Computed values

As₂Cu₂Sr, film, in (100) orientation,, about 11 Å thick (on the ordered crystal's own axes), with Ni for the outermost Cu / TASK / work function: 3.58 eV